DFT results

In2GaAlSe6 [C2/c], (010) surface, 8.2 Å film / GGA-PBEsol / ionization energy: 5.7 eV